Calculated properties

We ran DD-PBE0 on a single H substituting for one O in amorphous In–La oxide of composition In:La = 5:1 (averaged over sites) (remark: a learned potential made the glass; not checked against measurements; leaves out levels buried in the valence band, so may be too shallow; some of its traps are shallow in r2SCAN, and may ionise in a larger cell) and found that its ε_def − E_CBM (occupied Kohn-Sham level), q = -1 is -1.53 eV. When the complex formed by a Si atom occupying a Hf lattice site and a W atom occupying a Hf lattice site in baddeleyite-type hafnium oxide (total magnetization (μB): 2 for q = -2, 1 for q = -3, metastable minimum for q = -2) is calculated with HISS (remark: the pair isn't bound at some charges; the host also self-traps holes; such values missed their lab check), the photon energy of vertical emission on hole capture at charge -3, if radiative is 5.26 eV. We ran LC-ωPBE-D3(BJ)/SMD//B3LYP-D4 with no outer waters on the formation of [SiO(C₆H₅O)(OH)₂]⁻ and H₂O from [SiO(OH)₃]⁻ and C₆H₆O in aqueous media (ligand, in any protonation state: phenolate) (remark: not checked against measurements, and ωB97M-V/SMD's mean absolute error on binding constants is 9.3 log units) and found that its log K value for the reaction at 25 °C is -2.6. When adsorbed OH on RhAl(110) (mixed Al/Rh termination, Al(CH₃) precoverage 6.9 nm⁻²) (simulation cell of 1.01 nm² in the surface plane) is calculated with rev-vdW-DF2 (remark: the surface itself rearranges; the layer rearranges into a higher form than its reference, and a lower one may exist; an adsorbed state may be short-lived), the shortest O–Al bond length between adsorbate and surface is 1.77 Å and the d_O–H of the adsorbed species is 0.97 Å. When the reaction Si-N + H2 → Si-H + H-N of one molecule with one Si-N bond in amorphous phase of Si₄O₅N₂ (at one 1.84 Å bond picked for a low transition state and for a low product, with the attacked Si bonded to 3 O and 1 N, and the leaving N to 3 Si at angles of 110° and 142° to the bond, before the molecule comes) is calculated with r2SCAN+rVV10 (remark: a learned potential made the glass), the net Bader charge of the silicon atom under attack is 3.19 e and the Bader effective charge of the departing N atom is -2.26 e. When CH3CH2CH2CH3 adsorbed on Co/Si-terminated CoSi2(110) is calculated with RPBE//rev-vdW-DF2 (remark: the same calculation in rev-vdW-DF2 missed its lab check), the adsorption energy (negative values indicate binding) is 0.21 eV and the ΔE_f [CH₄(g)/H₂(g) reference] is 2.59 eV. We ran DD-PBE0 on HSE06 geometries on Al on Zr's site next to Al on Zr's site in monoclinic ZrO2 [P21/c] (charge -1, spin 1/2, about C1 symmetry, nucleus: O with 1 Al at 1.96 Å and 2 Zr at 2.02 to 2.04 Å, 2.54 Å from the atom with the most spin) (remark: this charge is never the stable one) and found that its isotropic ¹⁷O HFCC is -5.97 MHz, its uniaxial hyperfine constant b of the oxygen-17 nucleus (A∥ = a + 2b) is -6.08 MHz, its ¹⁷O NQCC is -0.69 MHz and its atomic spin population (Voronoi partitioning) is 0.033 electrons. We ran rev-vdW-DF2 on r2SCAN+rVV10 geometries on the reaction Hf-O + HF → Hf-F + H-O of one molecule with one Hf-O bond in amorphous phase of La₂Hf₂O₇ (at one typical bond) (remark: the same calculation in r2SCAN+rVV10 missed its lab check on reaction energies; a learned potential made the glass; the search is unsure in glasses with a metal; the attacked bond doesn't fully break) and found that its energy change on reaction, starting from the free gas and the gas-free glass (negative when favoured) is 0.10 eV. When a Zn atom (neighbours O at 1.95, 1.98 and 2.03 Å; H at 1.63 Å; nearest metal Zn at 3.07 Å; 1.63 Å from the defect) at an O vacancy holding one H (charge -1; as H on metal; the missing O was bonded to 1 Ga and 3 Zn; nearest metals Zn at 1.8 Å, Zn at 1.9 Å, Ga at 2.3 Å, Zn at 2.4 Å and Zn at 3.3 Å) in Ga-Zn-O in the amorphous phase (Ga:Zn at. ratio 1:2) is calculated with HSE06 on r2SCAN geometries (remark: such values missed their lab check; a learned potential made the glass; metals trap two of the electrons, and in HSE06 such forms are almost never as stable as charge +1; includes a lasting rearrangement of the glass; the sign means little, as η is near 1), the ⁶⁷Zn NMR quadrupolar coupling parameter C_Q is 16.1 MHz and the electric-field-gradient (EFG) asymmetry η is 0.90. We ran HSE06 on r2SCAN geometries (VASP) on Mn solute atom at an Ga lattice site, coherent TB on (111), in gallium phosphide [F4̄3m, No. 216] (rotation twin, charge state -1, relative to the same bulk site on the lower-energy side of the polar boundary) (remark: not checked against measurements; uncertain by about 0.005 eV from the potential step across the fault) and found that its segregation energy E_seg (negative if favourable) in locally hexagonal stacking, 1.2 Å from the fault centre on the anion-face side is -0.022 eV and its E_seg (cubic stacking, 2.0 Å from the fault midplane toward the cation face) is -0.005 eV. When the complex formed by a Si atom occupying an In lattice site and an In vacancy in zinc blende indium phosphide (charge -1, spin 1/2, about C1 symmetry, nucleus: Si with 4 P at 2.24 to 2.33 Å, part of the defect, 4.98 Å from the atom with the most spin) is calculated with PBEsol on HSE06 geometries (remark: the isotropic part lacks core polarization), the ²⁹Si Fermi contact term is 0.68 MHz and the anisotropic part b of the silicon-29 hyperfine interaction (where A∥ = a + 2b) is -0.10 MHz. We ran HSE on the complex formed by a Ge atom occupying a Ga lattice site and a N atom occupying an O lattice site in beta-gallium oxide [C2/m, No. 12] (charge +1, spin 1/2, on the Ga site with 4 O at a mean 1.84 Å and the O site with 3 Ga at a mean 1.87 Å, about C1 symmetry, nucleus: Ga with 3 O at 1.83 to 1.86 Å and 1 N at 1.91 Å, 1.91 Å from the atom with the most spin) (remark: the isotropic part lacks core polarization) and found that its smallest-magnitude principal value of the ⁶⁹Ga hyperfine tensor is -98.5 MHz, its intermediate-magnitude principal value of the ⁶⁹Ga hyperfine tensor is -103 MHz and its ⁶⁹Ga principal hyperfine coupling constant (largest in magnitude) is -107 MHz. We ran rev-vdW-DF2 on Pt(MeCp)Me3 adsorbed on bare θ-TaN(0001), ending in Ta (molecular adsorption, coverage 1.12 nm⁻²) (remark: partly dissociated, with a bond stretched by over 18%; the surface is metastable, as it has a lower form; at best metastable, as a reacted form is lower in r2SCAN+rVV10) and found that its shortest bond from adsorbate Pt to surface Ta is 2.56 Å. We ran r2SCAN with HSE06 band edges on an Ag atom occupying a Hf lattice site in ordered Hf₀.₅Zr₀.₅O₂ [P1̄, No. 2] (ordered alloy) (remark: such peaks were too low in GaN) and found that its photoluminescence peak energy for radiative recombination of a valence-band hole with the defect in charge state -3 is 2.04 eV. We ran PBE0-D3(BJ)//ωB97X-D3(BJ) on the gas-phase dissociative ionization e⁻ + TeH(NHtBu) → TeH⁺ + NHtBu + 2 e⁻ (remark: not checked against measurements) and found that its thermochemical threshold at 0 K is 10.96 eV. When an O atom (bonded to 1 In and 3 Zn; 3.87 Å from the defect) at an O vacancy (charge +2; the missing O was bonded to 3 In; nearest metals In at 2.1 Å, In at 2.2 Å, In at 2.4 Å, Ga at 3.2 Å and In at 3.3 Å) in InGaZnO₄ (amorphous) is calculated with r²SCAN (remark: not checked against measurements; a learned potential made the glass; without the cell's charged background, about 0.2 eV higher per unit of positive charge; with the core hole its sign may differ), the initial-state chemical shift of the O 1s binding energy from its mean in the defect-free film is 0.45 eV and the initial-state ΔBE(O 1s) vs. the same atom without the defect is 0.12 eV. We ran HSE on a P atom occupying a Mg lattice site in ordered Mg₀.₇₅Cd₀.₂₅Te [P4̄3m, No. 215] (ordered compound, μ_i set to the pure elements) (remark: not checked against measurements) and found that its formation energy (charge -2, Fermi level at VBM) is 8.79 eV. When aqueous-phase oxidation of the Si-Si bond of SiF₃-SiF₃ (Si cluster model) by H₂O₂ (3 more waters included explicitly, 1 mol dm⁻³ etchant, oxidation proceeds stepwise) is calculated with ωB97M-V/SMD//B3LYP-D4 (remark: this method missed its lab check), the complexation free energy at 25 °C (reactant complex minus separated reactants) is -1.0 kJ/mol, the free energy of intermediate 1 (adduct) at 25 °C with respect to the separated reactants is 4.6 kJ/mol, the Gibbs free energy of the second intermediate (adduct) relative to the separated reactants at 25 °C is -16.9 kJ/mol, the free energy of the third activated complex (H transfer) relative to the sum of the individual reactant free energies at 25 °C is -10.1 kJ/mol, the relative free energy ΔG of the adduct INT3 at 25 °C with the separated reactants as reference is -15.4 kJ/mol and the ΔG for forming the fourth intermediate, an adduct, from the isolated reactants at 25 °C is -11.3 kJ/mol. We ran r2SCAN+rVV10 on CF₂ adsorbed on α-cristobalite SiO₂(101) with 4.9 NH₂ per nm² (molecular adsorption, coverage 0.61 nm⁻²) (remark: the surface is metastable, as it has a lower form; at best metastable, as a reacted form is lower in r2SCAN+rVV10) and found that its shortest bond from adsorbate C to surface N is 1.54 Å and its largest change in C-F bond length on adsorption is 0.101 Å. We ran DD-RSH-CAM on Bi on Zn's site in Zn4SeS3 [P-43m] (an ordered alloy) and found that its photoluminescence linewidth at 300 K for recombination of a valence-band hole with the defect in charge state 0 is 0.45 eV. When the reaction Al(CH3)3* → Al(CH3)2* + CH3* on Al/Sc-terminated Al3Sc(111) precovered with 7.7 Br per nm² (1.16 nm² cell) is calculated with RPBE//rev-vdW-DF2 (remark: it binds differently on the clean surface), the transition-state energy relative to that on the clean surface, both referenced to the gas phase is 2.93 eV. When Si on C's site near the interface of nitrided SiO2 on the polar faces of 4H-SiC (3.1 Å into the 4H-SiC from interface 2, the C face, (000-1), of 4H-SiC against nitrided SiO2, at a site bonded to 4 Si) is calculated with TASK (remark: one site in one model; a metastable level in HSE06; the same calculation in HSE06 missed its lab check), the thermodynamic charge-state transition energy (0/-1) measured from the valence band top of 4H-SiC is 1.88 eV and the thermodynamic charge-state transition energy (-1/-2) measured from the valence band top of 4H-SiC is 2.16 eV. When the removal of one surface atom as WI2(g) on tungsten (110) surface, bare before adsorption, with 10.6 × 10¹⁴ I atoms/cm² adsorbed (lateral cell area of 0.85 nm²) is calculated with RPBE//r2SCAN+rVV10 (remark: not checked against measurements; a rebuilt layer, which a real surface needn't reach; an upper bound), the energy of removal at the most favourable site found, using surface ligands where any are needed is 1.89 eV. When an O atom (bonded to 2 In and 1 Zn; 3.62 Å from the defect) at interstitial H (charge -1; as H on metal; nearest metals In at 1.8 Å, In at 2.2 Å, Ga at 3.0 Å, Zn at 3.6 Å and In at 3.7 Å) in non-crystalline In–Ga–Zn oxide with [In]:[Ga]:[Zn] = 3:2:1 is calculated with HSE06 on r2SCAN geometries (remark: such values missed their lab check; a learned potential made the glass; usually not the lowest form at this charge; includes a lasting rearrangement of the glass), the ¹⁷O quadrupole coupling C_Q (eQV_zz/h) is 4.13 MHz. When a Co atom occupying a Ge lattice site in rutile germanium dioxide (total magnetization (μB): 0 for q = -1, 1 for q = -2, metastable minimum for q = -2) is calculated with DD-r2SCAN (remark: a lower electronic state was found), the (-1/-2) charge transition level above the VBM is 4.05 eV and the (-1/-2) charge transition level below the CBM is 0.95 eV. When the complex formed by a C antisite on the Si site and a Si vacancy in 4H-silicon carbide [P6₃mc, No. 186] (4H polytype, charge -2, Cs symmetry, local vibrational mode: the highest of 4 found about its light atoms, mostly of atoms other than the defect's C, in a phonon gap) is calculated with r²SCAN (remark: its lab check passed, but had no case like this; the ground state's spin is unsure; further local modes may be missing), the harmonic vibrational frequency is 709 cm^-1 and the harmonic frequency with ¹³C substituted for ¹²C at the defect C atom is 708 cm^-1. When Ag in hcp Ru at the symmetric tilt grain boundary with boundary plane (202̄1) and rotation axis [12̄10] (solute concentration at the boundary of 1 atom/0.72 nm²) is calculated with RPBE (remark: the same calculation in r2SCAN missed its lab check), the lowest segregation energy, referenced to a substitutional site in bulk Ru (negative values favour segregation) is -0.96 eV. We ran r²SCAN on diffusive transport of tin along the Σ3[11̄0](111) symmetric tilt GB in molybdenum (bcc) (remark: this method missed its lab check) and found that its E_a along [11̄0], with any defect formation energy included is 2.08 eV, its E_a along [112̄], with any defect formation energy included is 2.08 eV, its change in diffusion activation energy from bulk to boundary (direction of lowest activation energy) is -2.08 eV and its activation enthalpy of s·δ·D_gb relative to volume diffusion, lowest-energy direction is -3.19 eV. When Fe on Ga's site next to interstitial H in wurtzite GaN [P63mc] (net spin 5 μB at charge +1 and 4 μB at charge 0, in a metastable form at charge +1) is calculated with HSE (remark: one vibration describes it poorly; such values missed their lab check), the S_HR in charge state +1, from the geometry of charge state 0 is 12, the effective harmonic phonon energy of the q = +1 potential energy curve in the +1/0 configuration coordinate diagram is 52 meV, the S_HR in charge state 0, from the geometry of charge state +1 is 22, the effective harmonic phonon energy of the q = 0 potential energy curve in the +1/0 configuration coordinate diagram is 55 meV and the photoluminescence linewidth at 0 K for recombination of a valence-band hole with the defect in charge state 0 is 0.28 eV. When a Zn atom (bonded to 4 O; 2.95 Å from the defect) at interstitial H (charge -1; as H on metal; nearest metals Zn at 1.6 Å, Ga at 2.6 Å, Zn at 2.7 Å, Zn at 3.0 Å and Ga at 3.0 Å) in amorphous Ga-Zn oxide (Ga:Zn = 1:5) is calculated with LAK on r2SCAN geometries (remark: such values missed their lab check; a learned potential made the glass; usually not the lowest form at this charge; includes a lasting rearrangement of the glass), the ⁶⁷Zn NMR quadrupolar coupling parameter C_Q is -17.7 MHz. When a Zn atom (bonded to 4 O; 3.16 Å from the defect) at interstitial H (charge -1; as a hydroxyl; nearest metals Ga at 2.3 Å, Zn at 2.4 Å, Ga at 2.6 Å, Ga at 3.1 Å and Zn at 3.2 Å) in Ga-Zn-O in the amorphous phase (Ga:Zn at. ratio 5:1) is calculated with r²SCAN (remark: not checked against measurements; a learned potential made the glass; metals trap two of the electrons; without the cell's charged background, about 0.2 eV higher per unit of positive charge; with the core hole its sign may differ), the initial-state chemical shift of the Zn 1s binding energy from its mean in the defect-free film is -0.04 eV and the initial-state ΔBE(Zn 1s) vs. the same atom without the defect is 0.09 eV. When the band of the wag of AsH2 bonded to Si (one mode per cell) at the reacting site after the step AsH3(g) → AsH2* + H* (at an adatom and the nearest rest atom (bare Si and bare Si)) on clean Si(111)-2×2 with adatoms (1.5 nm² cell) is calculated with rev-vdW-DF2 (remark: the product may have lower forms), the harmonic frequency is 546 cm^-1.